non-crystalline Al2O3 with 7.2 surface OH groups per square nanometer, reaction O-H* + Si2H6 → O-SiH3* + SiH4, 1.11 nm² periodic slab, gas held at 10 Pa
functional: transition-state theory on r2SCAN+rVV10
remark: this method missed its lab check on sticking probabilities; includes a surface proton's move; one patch of a glass that a learned potential made; other bonds change too; the slab has a lower form
log10 of the net rate per site in s⁻¹, ignoring competing reactions (150 °C): -4.4
log10 of the net rate per site in s⁻¹, ignoring competing reactions (250 °C): -3.6
log10 of the net rate per site in s⁻¹, ignoring competing reactions (350 °C): -3.0
log10 of the net rate per site in s⁻¹, ignoring competing reactions (450 °C): -2.6

amorphous HfO2 with 6.7 OH per nm², reaction [C2H3O2]* + HfCp2Cl2 → Cl* + [C2H3O2]Hf(C5H5)2Cl* (HfCp2Cl2 = dichlorobis(cyclopentadienyl)hafnium) at a full inhibitor layer of acetic acid (bound by AcOH + OH* → C2H3O2* + H2O; 6.7 per nm²), 1.19 nm² cell, gas at 10 Pa
functional: transition-state theory on HSE06-D3(BJ)//r2SCAN+rVV10
remark: not checked against measurements; a higher saddle may lie on the way; an unconfirmed saddle; in the adsorbed product the ligand only bridges to the surface; one patch of a glass that a learned potential made; the product can fall back, so it assumes a further step that takes 1 s; with estimated vibrations
log10 of the net rate per site in s⁻¹, ignoring competing reactions (150 °C): -17.7
log10 of the net rate per site in s⁻¹, ignoring competing reactions (250 °C): -17.2
log10 of the net rate per site in s⁻¹, ignoring competing reactions (350 °C): -16.9

methylated amorphous SiO2 with 2.8 Si-CH3/nm² and 1.4 OH/nm² (model of SiOCH), reaction AsH3 → AsH2* + H* (with the H going to the surface's O, opening one of the surface's Si-O bonds), 1.45 nm² periodic slab, gas held at 10 Pa
functional: transition-state theory on rev-vdW-DF2//r2SCAN+rVV10
remark: this method missed its lab check on sticking probabilities; a lower path may exist; one patch of a glass that a learned potential made; the product can fall back, so it assumes a further step that takes 1 s; the slab may have a lower form; with estimated vibrations
log10 of the net rate per site in s⁻¹, ignoring competing reactions (150 °C): -30.6
log10 of the net rate per site in s⁻¹, ignoring competing reactions (250 °C): -27.3
log10 of the net rate per site in s⁻¹, ignoring competing reactions (350 °C): -25.1
log10 of the net rate per site in s⁻¹, ignoring competing reactions (450 °C): -23.5

Ru(0001), with a quarter layer of O in hcp hollows (2×2), reaction Hf(NMe2)4 → C8H23HfN4* + H* (by C-H scission, on the surface's metal atoms; Hf(NMe2)4 = tetrakis(dimethylamido)hafnium), 1.01 nm² cell, gas at 10 Pa
functional: transition-state theory on rev-vdW-DF2//r2SCAN+rVV10
remark: this method missed its lab check on sticking probabilities; assumes that the H is carried off; crowded by its periodic images; with estimated vibrations
log10 of the net rate per site in s⁻¹, ignoring competing reactions (150 °C): 4.1
log10 of the net rate per site in s⁻¹, ignoring competing reactions (250 °C): 4.1
log10 of the net rate per site in s⁻¹, ignoring competing reactions (350 °C): 4.0
log10 of the net rate per site in s⁻¹, ignoring competing reactions (450 °C): 4.0

Cu(111) (clean surface), reaction C5HF6O2* + H2O → Hhfac + OH* at a full inhibitor layer of hexafluoroacetylacetone (enol) (bound by Hhfac → C5HO2F6* + ½ H2; 2.7 per nm²), 1.48 nm² periodic slab, gas held at 10 Pa
functional: transition-state theory on rev-vdW-DF2//r2SCAN+rVV10
remark: r2SCAN+rVV10 missed its lab check on layers' densities and losses; includes a rearrangement of the surface
log10 of the net rate per site in s⁻¹, ignoring competing reactions (150 °C): -6.5
log10 of the net rate per site in s⁻¹, ignoring competing reactions (250 °C): -5.3
log10 of the net rate per site in s⁻¹, ignoring competing reactions (350 °C): -4.5
log10 of the net rate per site in s⁻¹, ignoring competing reactions (450 °C): -3.8

W(110) (clean surface), reaction HfCp2Me2 → Hf(C5H5)2Me* + Me* (HfCp2Me2 = bis(cyclopentadienyl)dimethylhafnium) at a full inhibitor layer of bis(dimethylamino)dimethylsilane (bound by SiMe2(NMe2)2 → SiC4H12N* + C2H6N*; 1.3 per nm²), 1.48 nm² periodic slab, gas held at 10 Pa
functional: transition-state theory on optB88-vdW//r2SCAN+rVV10
remark: not checked against measurements; an unconfirmed saddle; the inhibitors move aside, over an unknown barrier; the product can fall back, so it assumes a further step that takes 1 s; with estimated vibrations
log10 of the net rate per site in s⁻¹, ignoring competing reactions (150 °C): -24.1
log10 of the net rate per site in s⁻¹, ignoring competing reactions (250 °C): -22.6
log10 of the net rate per site in s⁻¹, ignoring competing reactions (350 °C): -21.6

Mo(110) (clean surface), reaction [C4H9S]* + Mo(cht)(CO)3 → [C4H9S]Mo(cht)(CO)2* + CO (Mo(cht)(CO)3 = tricarbonyl(cycloheptatriene)molybdenum) at a full inhibitor layer of butanethiol (bound by BuSH → C4H9S* + ½ H2; 5.9 per nm²), 1.54 nm² periodic slab, gas held at 10 Pa
functional: transition-state theory on optB88-vdW//r2SCAN+rVV10
remark: not checked against measurements; a higher saddle may lie on the way; a spectator ligand has slipped on or left its metal; from a constrained structure, not a true saddle; the products lie above the transition state; the separated products may be too high; with estimated vibrations
log10 of the net rate per site in s⁻¹, ignoring competing reactions (150 °C): -33.0
log10 of the net rate per site in s⁻¹, ignoring competing reactions (250 °C): -26.7
log10 of the net rate per site in s⁻¹, ignoring competing reactions (350 °C): -22.7

amorphous Si3N4 surface with 4.3 NH2 nm⁻² and 4.3 NH nm⁻², reaction N-H* + Ru(dmpd)2 → N-Ru(dmpd)* + Hdmpd (Ru(dmpd)2 = bis(2,4-dimethylpentadienyl)ruthenium) at a full inhibitor layer of acetic acid (bound by AcOH + NH2* → C2H3O2* + NH3; 4.3 per nm²), 1.16 nm² periodic slab, gas held at 10 Pa
functional: transition-state theory on r2SCAN+rVV10
remark: not checked against measurements; a higher saddle may lie on the way; a spectator ligand has slipped on or left its metal; its edge-sharing tetrahedra may be unusually reactive; one patch of a glass that a learned potential made; the slab has a lower form; with estimated vibrations
log10 of the net rate per site in s⁻¹, ignoring competing reactions (150 °C): -33.5
log10 of the net rate per site in s⁻¹, ignoring competing reactions (250 °C): -27.5
log10 of the net rate per site in s⁻¹, ignoring competing reactions (350 °C): -23.4

bare TiN(100) surface, reaction [C4H10O3Si]H* + Ru(EtCp)2 → [C4H10O3Si]Ru(EtCp)* + EtCpH (Ru(EtCp)2 = bis(ethylcyclopentadienyl)ruthenium) at a full inhibitor layer of butyltrihydroxysilane (bound by Si(nBu)(OH)3 → SiC4H11O3* + ½ H2; 5.6 per nm²), less one molecule per cell,, 1.78 nm² periodic slab, gas held at 10 Pa
functional: transition-state theory on r2SCAN+rVV10
remark: not checked against measurements; from a constrained structure, not a true saddle; the final products' energy is unknown; with estimated vibrations
log10 of the net rate per site in s⁻¹, ignoring competing reactions (150 °C): -64.8
log10 of the net rate per site in s⁻¹, ignoring competing reactions (250 °C): -52.6
log10 of the net rate per site in s⁻¹, ignoring competing reactions (350 °C): -44.3

a-WO3 surface (4.1 OH nm⁻²) representing the native oxide of tungsten, reaction [C2H3O2]* + MoO2Cl2 → Cl* + [C2H3O2]MoO2Cl at a full inhibitor layer of acetic acid (bound by AcOH + OH* → C2H3O2* + H2O; 3.4 per nm²), 1.46 nm² periodic slab, gas held at 10 Pa
functional: transition-state theory on HSE06-D3(BJ)//r2SCAN+rVV10
remark: not checked against measurements; one patch of a glass that a learned potential made; with estimated vibrations
log10 of the net rate per site in s⁻¹, ignoring competing reactions (250 °C): -13.3
log10 of the net rate per site in s⁻¹, ignoring competing reactions (400 °C): -10.5
log10 of the net rate per site in s⁻¹, ignoring competing reactions (550 °C): -8.7

Cu2O(100) model of the Cu native oxide, with 5.6 bridging OH sites per nm², reaction O-H* + WF6 → O-WF5* + HF, 1.43 nm² periodic slab, gas held at 10 Pa
functional: transition-state theory on optB88-vdW//r2SCAN+rVV10
remark: r2SCAN+rVV10 missed its lab check on sticking probabilities
log10 of the net rate per site in s⁻¹, ignoring competing reactions (150 °C): 0.1
log10 of the net rate per site in s⁻¹, ignoring competing reactions (250 °C): 0.1
log10 of the net rate per site in s⁻¹, ignoring competing reactions (350 °C): 0.0
log10 of the net rate per site in s⁻¹, ignoring competing reactions (450 °C): 0.0

non-crystalline TiO2 with 4.1 surface OH groups per square nanometer, reaction O-H* + Ru(tmm)(CO)3 → O-Ru(CO)3(tmm·H)* (Ru(tmm)(CO)3 = tricarbonyl(trimethylenemethane)ruthenium) at a full inhibitor layer of butanethiol (bound by BuSH + OH* → C4H9S* + H2O; 2.7 per nm²), less one molecule per cell,, 1.46 nm² periodic slab, gas held at 10 Pa
functional: transition-state theory on r2SCAN+rVV10
remark: not checked against measurements; one patch of a glass that a learned potential made; the product can fall back, so it assumes a further step that takes 1 s; with estimated vibrations
log10 of the net rate per site in s⁻¹, ignoring competing reactions (150 °C): -6.1
log10 of the net rate per site in s⁻¹, ignoring competing reactions (250 °C): -6.4
log10 of the net rate per site in s⁻¹, ignoring competing reactions (350 °C): -7.6